First-principles data

Compound & Space group & System & Functional & Result \\
\hline
Al1 C1 Ti2 & P6₃/mmc & migration of the palladium interstitial & DFT-r2SCAN & local magnetic moment on Pd in the transition state 0 μ_B; relaxation volume ΔV_rel at the transition state 12.3 Å³; d_min(Pd-Al) at the TS 2.27 Å; d_min(Pd-Ti) at the TS 2.57 Å \\
dititanium nitride & P4₂/mnm & migration of the palladium interstitial & DFT-r2SCAN & local magnetic moment on Pd in the transition state 0 μ_B; relaxation volume ΔV_rel at the transition state 14.7 Å³; d_min(Pd-Ti) at the TS 2.24 Å; d_min(Pd-N) at the TS 2.57 Å \\